HSE06 hybrid DFT run on YCrBr6 (yttrium chromium bromide) (C2, monoclinic) finished: calculated bandgap in the monolayer limit = 3.36 eV